GaAl3P4 (P-43m), Ce on Al's site, an ordered alloy; r2SCAN with HSE06 band edges (remark: not checked against measurements); upper limit of the stable charge-state range 1 e; lower limit of the stable charge states 0.00 e
cubic Al₃As₄In (P4̄3m, cubic), nitrogen replacing arsenic, an ordered alloy; r2SCAN with HSE06 band edges (remark: a charge may not be stable; a further charge may be stable); upper limit of the stable charge-state range 0.00 e; lower limit of the stable charge states -2 e
zinc-blende ZnS (F-43m), interstitial W; DD-RSH-CAM (remark: a lower state may be missing; this method missed its lab check); upper limit of the stable charge-state range 3 e; lower limit of the stable charge states -1 e
α-Ga₂O₃, potassium replacing gallium; DD-RSH-CAM (remark: a further charge may be stable); upper limit of the stable charge-state range 1 e; lower limit of the stable charge states -2 e
cubic Al₃InP₄ (P4̄3m, cubic), tantalum interstitial, an ordered alloy; r2SCAN with HSE06 band edges (remark: a lower state may be missing; a charge may not be stable); upper limit of the stable charge-state range 4 e; lower limit of the stable charge states -1 e
CuAu-ordered GaAlAs2 (P-4m2), interstitial Co, an ordered alloy; HSE (remark: a lower state may be missing; a further charge may be stable; this method missed its lab check); upper limit of the stable charge-state range 1 e; lower limit of the stable charge states 0.00 e
cubic AlP, lithium interstitial; HSE (remark: a lower state may be missing; this method missed its lab check); upper limit of the stable charge-state range 1 e; lower limit of the stable charge states 0.00 e
rhombohedral LiNbO₃ (R3c, rhombohedral), erbium replacing lithium; DD-RSH-CAM (remark: a further charge may be stable); upper limit of the stable charge-state range 2 e; lower limit of the stable charge states 0.00 e
rhombohedral LaAlO3 (R-3c), interstitial P; r2SCAN with HSE06 band edges (remark: a lower state may be missing); upper limit of the stable charge-state range 5 e; lower limit of the stable charge states -1 e
HfO₄Zr (P1̄, triclinic), calcium replacing hafnium, an ordered alloy; r2SCAN with HSE06 band edges (remark: a further charge may be stable); upper limit of the stable charge-state range 0.00 e; lower limit of the stable charge states -2 e
tetragonal AlGaSb₂ (P4̄m2, tetragonal), iridium replacing aluminum, an ordered alloy; HSE (remark: a lower state may be missing); upper limit of the stable charge-state range 1 e
tetragonal AlInP₂ (P4̄m2, tetragonal), tin replacing phosphorus; r2SCAN with HSE06 band edges (remark: a charge may not be stable; this method missed its lab check); upper limit of the stable charge-state range 2 e
rhombohedral FOY, iron replacing yttrium; r2SCAN with HSE06 band edges (remark: the carriers may be the host's own; a charge may not be stable; this method missed its lab check); upper limit of the stable charge-state range 3 e
tetragonal MgSe₂Zn (P4̄m2, tetragonal), phosphorus replacing selenium, an ordered alloy; r2SCAN+rVV10 with HSE06 band edges (remark: a charge may not be stable; a further charge may be stable; this method missed its lab check); upper limit of the stable charge-state range 2 e